formula	space group	case	functional	net moment [μB/atom]
orthorhombic F7 Mn1 Na2 Rh1	Imma	-	PBE+U	0.00
hexagonal Mn2 Pb1 Sb1	P-6m2	-1% biaxial strain in the (0001) plane	PBEsol	1.63